{"formula": "trigonal MnPdP (manganese palladium phosphide)", "sg": "P31m", "case": "V_{P}^× defect (3-fold site), 27-atom supercell, elemental reference states", "xc": "DFT (r2SCAN)", "formation energy [eV]": 1.08}
{"formula": "orthorhombic Rb2GeAs2", "sg": "Ibam", "case": "V_{Rb}^× defect, 30-atom supercell, elemental reference states", "xc": "hybrid DFT (HSE06)", "remark": "doubtful: it includes the strain energy of another functional's geometry", "formation energy [eV]": 2.06}
{"formula": "Co3Cu3S8", "sg": "R-3m", "case": "neutral Cu-on-Co antisite, 28-atom cell, from the pure elements", "xc": "SOGGA", "remark": "doubtful: it includes the strain energy of another functional's geometry", "formation energy [eV]": 1.50}
{"formula": "trigonal intermetallic Ni2In2Bi", "sg": "P3m1", "case": "Ni_{Bi}^× defect, 30-atom supercell, elemental reference states", "xc": "DFT (r2SCAN)", "formation energy [eV]": -0.23}
{"formula": "monoclinic YScN2 (yttrium scandium nitride)", "sg": "C2/m", "case": "Sc_{i}^× defect, 32-atom supercell, elemental reference states", "xc": "DFT (r2SCAN)", "remark": "doubtful", "formation energy [eV]": 5.39}
{"formula": "cubic CuF3 (copper fluoride)", "sg": "Im-3", "case": "V_{F}^× defect, in the fluorine-rich limit, using a cell of 32 atoms", "xc": "hybrid DFT (HSE06)", "remark": "doubtful: it includes the strain energy of another functional's geometry", "formation energy [eV]": -0.05}
{"formula": "trigonal NbTa3C2N2", "sg": "P3m1", "case": "V_{N}^× defect (next to 4 Ta), 32-atom supercell, elemental reference states", "xc": "r2SCAN+rVV10", "remark": "doubtful: it includes the strain energy of another functional's geometry", "formation energy [eV]": 2.33}
{"formula": "monoclinic ordered In0.25Ga0.75Sb", "sg": "Pm", "case": "V_{Sb}^× defect (site 2 of 4), 32-atom supercell, elemental reference states", "xc": "r2SCAN-L", "remark": "doubtful: it includes the strain energy of another functional's geometry", "formation energy [eV]": 2.37}
{"formula": "monoclinic Sr2Au2Sb (strontium gold antimonide)", "sg": "C2/m", "case": "V_{Sb}^× defect, 30-atom supercell, elemental reference states", "xc": "DFT (r2SCAN)", "formation energy [eV]": 2.08}
{"formula": "monoclinic Al3GaB2P6", "sg": "C2", "case": "V_{Al}^× defect (site 1 of 3), 36-atom supercell, elemental reference states", "xc": "optB88-vdW", "remark": "doubtful: it includes the strain energy of another functional's geometry", "formation energy [eV]": 3.48}
{"formula": "Hf5In3", "sg": "Cmmm", "case": "neutral In vacancy (next to 8 Hf and 4 In), 32-atom cell, In-rich", "xc": "DFT (PBEsol)", "formation energy [eV]": 2.10}
{"formula": "orthorhombic Ni2PO5", "sg": "Fddd", "case": "V_{Ni}^× defect, 32-atom supercell, elemental reference states", "xc": "DFT (r2SCAN)", "formation energy [eV]": 4.83}
{"formula": "monoclinic intermetallic CaAuZn3", "sg": "C2/c", "case": "V_{Au}^× defect, 30-atom supercell, elemental reference states", "xc": "DFT (PBEsol)", "formation energy [eV]": 1.66}
{"formula": "rhombohedral La8As3Se5", "sg": "R-3m", "case": "V_{La}^× defect (next to 2 As and 4 Se), 32-atom supercell, elemental reference states", "xc": "optB88-vdW", "remark": "doubtful: it includes the strain energy of another functional's geometry", "formation energy [eV]": 2.85}
{"formula": "tetragonal Nb2TiMoC4 (niobium titanium molybdenum carbide)", "sg": "I-4m2", "case": "Nb_{Ti}^× defect, 32-atom supercell, elemental reference states", "xc": "DFT (r2SCAN)", "formation energy [eV]": 0.91}
{"formula": "cubic intermetallic TaW2Mo", "sg": "Fm-3m", "case": "V_{W}^× defect, 32-atom supercell, elemental reference states", "xc": "AM05", "remark": "doubtful: it includes the strain energy of another functional's geometry", "formation energy [eV]": 3.98}
{"formula": "monoclinic KV5S8 (potassium vanadium sulfide)", "sg": "C2/m", "case": "Va_{V}^× defect (site 3 of 3), 28-atom supercell, elemental reference states", "xc": "optB88-vdW", "remark": "doubtful: it includes the strain energy of another functional's geometry", "formation energy [eV]": 2.19}
{"formula": "tetragonal intermetallic MgAg5Zn", "sg": "P4/mmm", "case": "Ag_{Mg}^× defect, 28-atom supercell, elemental reference states", "xc": "DFT (r2SCAN)", "formation energy [eV]": 0.49}
{"formula": "orthorhombic ordered Ga0.375Al0.625P", "sg": "Amm2", "case": "H_{i}^× defect, 32-atom supercell, elemental reference states", "xc": "DFT (LDA)", "remark": "doubtful: it includes the strain energy of another functional's geometry", "formation energy [eV]": 1.51}
{"formula": "Pd2Te3", "sg": "R-3m", "case": "neutral Te-on-Pd antisite, 35-atom cell, Te-rich", "xc": "hybrid DFT (HSE06)", "remark": "doubtful: it includes the strain energy of another functional's geometry", "formation energy [eV]": -0.08}
{"formula": "monoclinic ordered Sn0.25Ge0.1875Si0.5625", "sg": "Pm", "case": "Ge_{i}^× defect, 32-atom supercell, elemental reference states", "xc": "OFR2", "remark": "doubtful: it includes the strain energy of another functional's geometry", "formation energy [eV]": 3.06}
{"formula": "trigonal In2AlN3 (indium aluminum nitride)", "sg": "P3m1", "case": "V_{N}^× defect (site 2 of 6), 36-atom supercell, elemental reference states", "xc": "SevenNet-l3i5 (machine-learned potential)", "formation energy [eV]": 1.25}
{"formula": "monoclinic RhLa6P2S3", "sg": "C2/m", "case": "V_{S}^× defect (site 2 of 2), 36-atom supercell, elemental reference states", "xc": "SevenNet-l3i5 (machine-learned potential)", "formation energy [eV]": 4.29}
{"formula": "triclinic VS2N3Cl2", "sg": "P-1", "case": "Va_{N}^× defect (next to 2 S), 32-atom supercell, elemental reference states", "xc": "rVV10", "formation energy [eV]": -0.34}